Task: estimate the GGA-PBEsol result for Al1 Cu1 (11-20) (R-3m) (film thickness 9.6 Å).
Answer: mean NN distance 2.535 angstrom, z_max − z_min of the slab's atomic positions 8.307 angstrom and minimum interatomic distance 2.436 angstrom

Q: What does GGA-PBE give for Bi2 O2 Se1 (101) (I4/mmm) (film thickness 7.4 Å)?
A: The conduction band minimum below the vacuum level is 2.77 eV.

Q: What does r2SCAN+D3(BJ) give for I at the Te position (ITe) in Hf1 Si1 Te1 (P4/nmm) (1 of 8 replaced)?
A: The density of states N(E) averaged over approximately EF ± 0.4 eV is 0.222 states/eV per atom.

Q: What does EAM (force field) give for hcp Au (0001) (film thickness 17.1 Å)?
A: The specific surface energy is 0.78 J/m2.
Experiment gives Au (Fm-3m) a mean surface energy of 1.37 J/m² (measurement temperature uncertain).

Q: What does LDA give for α-quartz SiO2 (0001) (film thickness 11.0 Å)?
A: The conduction band minimum below the vacuum level is 5.08 eV.
When SiO2 (amorphous) is measured, the electron affinity is 0.9 eV (298 K).

Task: estimate the r²SCAN result for H1 Li1 (001) (Fm-3m) (film thickness 4.0 Å).
Answer: ionisation energy 4.31 eV

Q: What does PW91 give for C2 Cr1 Ta1 (10-10) (R-3m) (film thickness 4.4 Å)?
A: The density of states N(E) averaged over approximately EF ± 0.2 eV is 0.441 states/eV per atom, the degree of spin polarisation around EF is 19.30 % and the largest on-site spin moment is 2.038 μ_B.

Q: What does GGA-PBE give for Ge2 Nb1 Ti1 (010) (Cmmm) (film thickness 7.2 Å)?
A: The mean NN distance is 2.637 angstrom, the z_max − z_min of the slab's atomic positions is 4.833 angstrom and the minimum interatomic distance is 2.624 angstrom.

Q: What does r²SCAN give for Cu3 Ni1 (Pmmm)?
A: The mean Fermi velocity ⟨vF⟩ is 5.172 10⁵ m/s.

Q: What does PBE+D3(BJ) give for 4H-SiC?
A: The theoretical band-gap energy is 2.24 eV.
In the lab, it shows a band gap of 3.27 eV (4H, 298 K).

Q: What does GGA-PBE give for Ta at the Ti position (TaTi) in Au4 Ti1 (I4/m) (dopant: Ta, 25%) (remark: doubtful)?
A: The density of states N(E) averaged over approximately EF ± 0.4 eV is 0.551 states/eV per atom.

Q: What does GGA-PBE give for a neutral As-on-N antisite (next to 1 Al) in InAl3N3As (P3m1) (under +3% of biaxial strain in the (0001) plane (on the ordered crystal's own axes), 32-atom cell, from the pure elements) (remark: doubtful: it includes the strain energy of another functional's geometry)?
A: The E_f is 3.06 eV.